{"formula": "CdZn5Se5Te", "sg": "Cm", "case": "neutral selenium self-interstitial, 36-atom host supercell", "xc": "r2SCAN meta-GGA", "maximum host-atom displacement [angstrom]": 1.049}
{"formula": "Na4HgP2", "sg": "R-3m", "case": "neutral P interstitial, 28-atom cell", "xc": "r2SCAN meta-GGA", "maximum host-atom displacement [angstrom]": 2.393}
{"formula": "Sc5InN6", "sg": "Cmmm", "case": "neutral interstitial hydrogen atom, 24-atom host supercell", "xc": "DFT (PBEsol)", "maximum host-atom displacement [angstrom]": 0.142}
{"formula": "CdZnO2", "sg": "R3m", "case": "neutral Zn interstitial, 28-atom cell", "xc": "r2SCAN meta-GGA", "maximum host-atom displacement [angstrom]": 1.916}
{"formula": "alpha-quartz germanium dioxide", "case": "neutral interstitial copper atom, 27-atom host supercell", "xc": "DFT (PBE)", "maximum host-atom displacement [angstrom]": 0.198}
{"formula": "PbS", "sg": "P63mc", "case": "neutral F interstitial, 36-atom cell", "xc": "r²SCAN+rVV10", "maximum host-atom displacement [angstrom]": 0.499}
{"formula": "As2Sb2SeTe5", "sg": "Cm", "case": "neutral arsenic self-interstitial, 30-atom host supercell", "xc": "DFT (PBE)", "maximum host-atom displacement [angstrom]": 1.346}
{"formula": "In3Ga2As5", "sg": "Cm", "case": "neutral interstitial lithium atom, 30-atom host supercell", "xc": "r2SCAN meta-GGA", "maximum host-atom displacement [angstrom]": 0.102}
{"formula": "GaAl2PAs2", "sg": "Pm", "case": "neutral interstitial hydrogen atom, 24-atom host supercell", "xc": "DFT (PBE)", "maximum host-atom displacement [angstrom]": 0.532}
{"formula": "BiMn2SbO6", "sg": "R3", "case": "neutral Cu interstitial, 30-atom cell", "xc": "DFT (PBEsol)", "maximum host-atom displacement [angstrom]": 0.719}
{"formula": "WMo2C3", "sg": "P-6m2", "case": "neutral interstitial hydrogen atom, 24-atom host supercell", "xc": "r2SCAN meta-GGA", "maximum host-atom displacement [angstrom]": 0.046}
{"formula": "Li2TaNbO6", "sg": "R3", "case": "neutral Li interstitial, 40-atom cell", "xc": "DFT-LDA", "maximum host-atom displacement [angstrom]": 0.427}
{"formula": "Si4GeC3", "sg": "P-43m", "case": "neutral germanium self-interstitial, 32-atom host supercell", "xc": "DFT (PBEsol)", "maximum host-atom displacement [angstrom]": 1.746}
{"formula": "Ba2ZrTiO6", "sg": "Fm-3m", "case": "neutral zirconium self-interstitial, 30-atom host supercell", "xc": "DFT (PBEsol)", "maximum host-atom displacement [angstrom]": 0.989}
{"formula": "rock-salt scandium arsenide", "case": "neutral interstitial fluorine atom, 32-atom host supercell", "xc": "DFT (PBEsol)", "maximum host-atom displacement [angstrom]": 0.262}
{"formula": "InGaNAs", "sg": "P3m1", "case": "neutral O interstitial, 36-atom cell", "xc": "DFT (PBE)", "maximum host-atom displacement [angstrom]": 0.401}
{"formula": "Cd2TiSnO6", "sg": "R3", "case": "neutral interstitial hydrogen atom, 40-atom host supercell", "xc": "r2SCAN meta-GGA", "maximum host-atom displacement [angstrom]": 0.352}
{"formula": "monoclinic LiYO2", "case": "neutral oxygen vacancy defect (4-fold site), 32-atom host supercell", "xc": "DFT (PBE)", "maximum host-atom displacement [angstrom]": 0.098}
{"formula": "KCoO2", "sg": "Cmme", "case": "neutral K interstitial, 32-atom cell", "xc": "DFT-LDA", "maximum host-atom displacement [angstrom]": 0.454}
{"formula": "NbS2Cl2", "sg": "C2/m", "case": "neutral interstitial lithium atom, 30-atom host supercell", "xc": "PBE+D3(BJ)", "maximum host-atom displacement [angstrom]": 0.074}
{"formula": "SnSb2Te4", "sg": "R-3m", "case": "neutral tin self-interstitial, 28-atom host supercell", "xc": "rev-vdW-DF2", "maximum host-atom displacement [angstrom]": 0.299}
{"formula": "Ge", "sg": "Ia-3", "case": "neutral Ar interstitial, 32-atom cell", "xc": "r2SCAN meta-GGA", "maximum host-atom displacement [angstrom]": 1.537}
{"formula": "AgInCr2O8", "sg": "I-4", "case": "neutral interstitial hydrogen atom, 24-atom host supercell", "xc": "DFT (PBE)", "remark": "doubtful", "maximum host-atom displacement [angstrom]": 0.211}
{"formula": "SrCu2O3", "sg": "Cmmm", "case": "neutral Li interstitial, 36-atom cell", "xc": "r2SCAN meta-GGA", "maximum host-atom displacement [angstrom]": 0.153}